According to HSE06 on r2SCAN geometries, an In atom (bonded to 6 O; 3.06 Å from the defect) at interstitial H (charge -1; as a hydroxyl; nearest metals Zn at 2.5 Å, In at 2.8 Å, In at 3.0 Å, In at 3.1 Å and Zn at 3.2 Å) in amorphous In-Ga-Zn-O (In:Ga:Zn = 2:1:2) (remark: such values missed their lab check, which had only other elements; a learned potential made the glass; metals trap two of the electrons, and in HSE06 such forms are almost never as stable as charge +1) has a quadrupole coupling constant C_Q of ¹¹⁵In of 205 MHz.
At the r2SCAN+rVV10 level, the band of the O-H stretch of OH bonded to Ga and In (one mode per cell) at the reacting site after the step O-H* + O-HfCl3* → (O)2HfCl2* + HCl (earlier: HfCl4 binds at O-H and loses Cl as HCl) on amorphous InGaZnO$_{4}$ surface carrying 6.9 × 10¹⁴ OH/cm² (slab model with a cell area of 1.2 nm²) (remark: not checked against measurements; one small patch, and a learned potential made the glass; the product may have lower forms) shows an IR intensity per cell from the dynamic dipole normal to the surface of 28 km/mol.
At the r2SCAN-D4/SMD//B3LYP-D4 with 12 explicit outer waters level, the aqueous-phase ligand exchange [Pb(H$_{2}$O)$_{6}$]²⁺ + HPO$_{4}$²⁻ → [Pb(HPO$_{4}$)(H$_{2}$O)$_{5}$] + H$_{2}$O (ligand, in any protonation state: phosphate) (remark: the same calculation in ωB97M-V/SMD missed its lab check; the method's mean absolute error on like measurements is 2.9 log units) shows a lg K for complex formation at 25 °C of 6.7.
According to r2SCAN ΔSCF on r2SCAN+rVV10 geometries, a surface O atom (bonded to 4 Mg, and to Si of the adsorbate; 0.6 Å above the adsorbate-free surface's top heavy atom) beside intact adsorbed SiHCl3 on bare MgO(100) surface (adsorbed at a surface density of 0.71 × 10¹⁴ per cm²) (remark: its lab check passed, but had no case like this; a bond of the surface opens) has an O 1s binding energy (referenced to the vacuum level of the adsorbate-free surface, calibrated to one measured line) of 535.96 eV, a ΔBE(O 1s) vs. the substrate peak of 2.09 eV, an initial-state contribution to the O 1s core-level shift relative to the substrate peak of 2.12 eV and a ΔBE_final(O 1s) vs. substrate peak of -0.03 eV.
According to r2SCAN+rVV10, RuCp2 on bare IrO$_{2}$(110) (not dissociated, surface concentration 0.83E14 cm-2) (remark: partly dissociated, with a bond stretched by over 18%; distant slab atoms move, so it may depend on the cell's size; the thin slab distorts) has a shortest bond from adsorbate Ru to surface Ir of 2.43 Å, a shortest bond from adsorbate Ru to surface O of 1.99 Å, a shortest bond from adsorbate C to surface Ir of 2.12 Å, a shortest bond from adsorbate C to surface O of 1.45 Å, a largest change in d(Ru–C) from the free to the adsorbed molecule of 1.662 Å and a maximum adsorption-induced C–C bond length change of 0.131 Å.
According to HSE06-D3//r2SCAN+rVV10, Zr(NMe2)4 adsorbed on fluorinated anatase TiO2(101), with 5.2 terminal F and 5.2 bridging F per nm² (coverage 0.86 per nm², reacted: ZrC8H24N4F (with F from the surface, on F and Ti)) (remark: not checked against measurements; other products may be lower) has a reactive adsorption energy relative to the gas-phase molecule (negative = exothermic) of -1.83 eV.
At the binary-encounter-Bethe (BEB) theory on G0W0 levels//ωB97X-D3(BJ) level, gaseous NO (name: nitric oxide) (remark: not checked against measurements) shows a total ionisation cross section σ$_{ion}$ for 10 eV electrons of 0.0117 Å², a total ionisation cross section σ$_{ion}$ for 12 eV electrons of 0.0979 Å², a total ionisation cross section σ$_{ion}$ for 15 eV electrons of 0.220 Å², a total ionisation cross section σ$_{ion}$ for 20 eV electrons of 0.552 Å², a total ionisation cross section σ$_{ion}$ for 30 eV electrons of 1.46 Å² and a total ionisation cross section σ$_{ion}$ for 50 eV electrons of 2.43 Å².
At the r2SCAN on r2SCAN+rVV10 geometries level, a free-standing (001) film of 6 cation layers cut from polar orthorhombic (Pca21) ZrO2 (polar axis c, 1×2 cell, with 2 × (OH⁻ added on the positive face and H⁺ added on the negative face), doped with 1 La for Zr and 1 interstitial H per 53 Å² cell, dopants in the outermost cation layer at the polarization's negative face) (remark: not checked against measurements) shows a ΔE$_{sol}$ (host + hexagonal La$_{2}$O$_{3}$ + H$_{2}$O → doped host + monoclinic ZrO$_{2}$) of -1.976 eV per La.
According to HISS, nitrogen at the oxygen position (NO) in HfSiO$_{4}$ (hafnium silicate) (I4$_{1}$/amd, #141) (μ$_{tot}$(q = +4) = 1 μB, μ$_{tot}$(q = +3) = 2 μB) (remark: it has rearranged away from the named sites; the same atoms are lower as another defect; one charge is never the lowest (negative U); the spin is unsure; such values missed their lab check) has a vertical transition energy for radiative electron capture, initial charge state +4 of 4.23 eV and a Franck-Condon photoionization energy for hole release from charge +4 of 3.97 eV.
At the HSE06 ΔSCF on r2SCAN geometries level, Pb on Ga's site in wurtzite GaN (P63mc) (charge +1, atom: N with 3 Ga at 1.96 Å and 1 Pb at 2.14 Å, 2.1 Å from the defect) (remark: such values missed their lab check) shows a N 1s core-level shift relative to the perfect crystal of 0.67 eV.
At the r²SCAN level, phosphorus at the gallium position (PGa) in GaAs (gallium arsenide) (charge +2, Td symmetry, atom: the defect's P, with 4 As as neighbours) shows a largest principal self-force constant with all other atoms frozen of 11.0 eV/Å², a middle eigenvalue of the on-site force-constant matrix with all other atoms held fixed of 11.0 eV/Å² and an on-site force constant along the softest direction (all other atoms fixed) of 10.9 eV/Å².
At the B3LYP-D4/C-PCM level, the intermediate in the aqueous cleavage of the Si-Si bond of Si(OH)3-SiH2CH3 (a cluster model of carbon-doped silicon) by HF2⁻ (3 further explicit waters, etchant at 1 mol/L, associative path; at this point: adduct) shows a distance between the central Si and the leaving Si of 2.347 Å, a new Si–F bond length of 1.797 Å and a ∠(new ligand–central atom–leaving group) of 88 deg.
According to LAK on r2SCAN geometries, an In atom (bonded to 6 O; 3.89 Å from the defect) at an O vacancy with one H 2.0 Å away (charge -1; as H on metal; the missing O was bonded to 1 In and 3 Zn; the metals nearest to the vacant site are In at 1.6 Å, Zn at 1.9 Å, Zn at 2.1 Å, Zn at 2.6 Å and Zn at 3.3 Å) in amorphous In-Zn oxide (In:Zn = 1:1) (remark: such values missed their lab check, which had only other elements; a learned potential made the glass; it may ionize in a larger cell; metals trap two of the electrons, and in HSE06 such forms are almost never as stable as charge +1) has a quadrupole coupling constant C_Q of ¹¹⁵In of 88 MHz.
At the HSE level, iridium at an interstitial site (Ir$_\text{i}$) in monoclinic hafnium oxide (charge 0, spin 1/2, about C1 symmetry, nucleus: Ir with 4 O at 2.07 to 2.47 Å and 4 Hf at 2.51 to 2.83 Å, part of the defect and with the most spin) (remark: this charge is never the stable one) shows an atomic spin population (Voronoi partitioning) of 0.578 electrons, a site-projected net spin of s character (PAW sphere) of 0.192 electrons, an atomic p spin population ρ$_{p}$ (PAW sphere) of 0.008 electrons, an integrated d spin density inside the atomic PAW sphere of 0.512 electrons and a f-orbital spin population in the atom's PAW sphere of 0.001 electrons.
At the r²SCAN level, the Al-C pair (Al on Si's site and C off-centre on a vacant Ni site) in NiSi (Pnma) (MnP type structure, 96-site supercell) shows an Al–C interatomic distance (most energetically favourable geometry identified) of 2.17 Å.
According to rev-vdW-DF2, the reaction Rh(CH2CHCHCH2)(Cp)* + O* → Rh(CH2CHCHCH)(Cp)* + OH* on Rh(100) (remark: this method missed its lab check; an adsorbate's ring lies on the surface, and has nearly left its metal) has a transition-state energy relative to the separately adsorbed reactants of 1.16 eV.